Simulation summary

According to r²SCAN, Nb10Ge6C(2-1-12) in No. 162 has a work function of 4.14 eV.
At the r²SCAN level, a (01-12)-oriented surface of Ir-In-Ga compound Ir3InGa2 in No. 164 shows a work function of 4.91 eV.
According to r²SCAN, a (150)-oriented surface of Gd-Hg-Cd compound GdHgCd2 in No. 63 has a work function of 3.94 eV.
At the r²SCAN level, a (100)-oriented surface of dysprosium palladium germanide Dy2PdGe in No. 11 shows a work function of 3.14 eV.